Calculated properties

NbW$_{5}$ (P$\bar{3}$m1); GGA-PBEsol; density of states within about 0.2 eV of the Fermi energy 0.384 states/eV per atom; isotropic shear modulus μ (Hill approximation) 142.4 GPa; isotropic Young's modulus in the Voigt–Reuss–Hill (VRH) scheme 368.7 GPa; elastic modulus C$_{11}$ 483.0 GPa; elastic modulus C$_{12}$ 203.4 GPa; elastic modulus C$_{13}$ 211.5 GPa
Zr$_{2}$V$_{3}$Ir (R$\bar{3}$m); HSEsol; density of states within about 0.2 eV of the Fermi energy 0.298 states/eV per atom
ScIr$_{3}$Al$_{2}$ (P4/mmm); HISS; density of states within about 0.2 eV of the Fermi energy 0.141 states/eV per atom
AlB2-type ScZn$_{2}$, ε$_{biax}$ = -1% in the (0001) plane; GGA-PBEsol; density of states within about 0.2 eV of the Fermi energy 0.688 states/eV per atom; average v$_{F}$ 4.748 10⁵ m/s; ΔE vs. the undeformed cell 2.373 meV per atom; average in-plane stress (σ$_{xx}$ + σ$_{yy}$)/2 (tensile > 0) -2.147 GPa